Formula	Case	Functional	Remark	NQCC C_Q for ¹⁷O [MHz]
amorphous InGaZnO4 quenched at 3 K/ps	O atom (bonded to 1 Ga and 2 Zn; to 1 In, 1 Ga and 2 Zn without the defect; 2.79 Å from the defect) at interstitial H (charge -1; as H on metal; nearest metals Ga at 1.6 Å, Zn at 2.0 Å, Ga at 2.7 Å, Ga at 2.8 Å and Zn at 3.0 Å)	LAK on r2SCAN geometries	such values missed their lab check; a learned potential made the glass; usually not the lowest form at this charge	3.25
amorphous 1:1:2 indium-gallium-zinc oxide	O atom (bonded to 1 In, 1 Ga and 1 Zn at 1.83 to 2.14 Å), defect-free, quenched sample 5	r2SCAN with semicore states	such values missed their lab check; a learned potential made the glass	5.44